Computed values

r²SCAN predicts that intermetallic LaPtAuSn₂ (P2₁/m, monoclinic) has a distance between the nearest platinum and tin atoms of 2.61 angstrom, a distance between the nearest gold and tin atoms of 2.76 angstrom and a distance between the nearest lanthanum and gold atoms of 3.40 angstrom.
r²SCAN predicts that the zirconium manganese antimonide Zr₅MnSb₂ (I4/mcm, tetragonal) has an electronic DOS at the Fermi energy of 0.62 per eV per atom.
r²SCAN gives Ca6Al2Bi (Immm) a mean Bader basin volume V_Bader of Ca of 20.6 Å³, a mean Bader basin volume V_Bader of Al of 49.1 Å³ and a mean Bader basin volume V_Bader of Bi of 65.5 Å³.
r²SCAN gives intermetallic WNi₄ (I4/m, tetragonal) an unscreened Drude plasma frequency ħω_p of 3.29 eV, a minimum unscreened plasma energy over polarizations of 2.95 eV, a lowest plasmon energy of 15.16 eV, a solar energy absorption of an opaque layer of 38 %, a T_lum (film thickness 10 nm) of 10 % and a width of the hyperbolic frequency range of 0.00 eV.
r2SCAN+U predicts that Ni2CrV3(PO4)6 (P1) has a principal EFG component Vzz at the Cr site of 0.56 ×10²¹ V/m², an EFG asymmetry parameter η at the Cr site of 0.39, a Cr quadrupolar coupling constant CQ (absolute value) of 2.05 MHz and a highest nuclear quadrupole resonance frequency of chromium of 1.05 MHz.
r2SCAN+rVV10 gives K₂SiP₂ (Ibam, orthorhombic) an average electron effective mass of 0.76 m_0.
r2SCAN+rVV10 gives TlAgNpCl6 (P-31c) a 300 K effective density of valence-band states NV of 8.7e+19 cm^-3, an energy offset ΔE to the next same-spin valence band of 0.00 eV and a splitting between the highest spin-up and highest spin-down valence states of 0.09 eV.
r2SCAN+rVV10 gives TlNdP2S7 (P21/c) a principal EFG component Vzz at the Tl site of 2.91 ×10²¹ V/m² and an EFG asymmetry parameter η at the Tl site of 0.91.
r²SCAN gives La₂TiP₂N₆ (R3̄m, rhombohedral) a Ti quadrupolar coupling constant CQ (absolute value) of 0.700 MHz, a highest nuclear quadrupole resonance frequency of titanium of 0.150 MHz, a principal EFG component Vzz at the P site of -2.07 ×10²¹ V/m², an EFG asymmetry parameter η at the P site of 0.00, a principal EFG component Vzz at the N site of 1.41 ×10²¹ V/m² and an EFG asymmetry parameter η at the N site of 0.29.
r²SCAN predicts that the nickel bismuth sulfide Ni₃Bi₂S₂ (R3̄m, rhombohedral) has a 3d orbital population per Ni atom (occupied states) of 8.9, an occupied Ni 3d band center relative to the Fermi level of -2.22 eV, a 6s orbital population per Bi atom (occupied states) of 1.9, an occupied Bi 6s band center relative to the Fermi level of -11.52 eV, a 6p orbital population per Bi atom (occupied states) of 3.1 and an occupied Bi 6p band center relative to the Fermi level of -3.88 eV.
r2SCAN+rVV10 predicts that inverse perovskite Sr₃SnO has a bulk modulus of 51 GPa.
r²SCAN predicts that the manganese cobalt antimonide Mn₃Co₄Sb (I4/mmm, tetragonal) has a product of resistivity and electron mean free path along the least favourable axis of 21.6 ×10⁻¹⁶ Ω m² and a degree of transport spin polarisation of 100 %.